Simulation summary

crystal; symmetry; method; result
Re4Ge7; P-4c2; r2SCAN; E_f 0.1 eV per atom
Y12Mn5C15; P-62m; r2SCAN; "distance between nearest carbon atoms 1.34 Å; d_NN(Mn–C) 1.77 Å; d_NN(Y–C) 2.36 Å"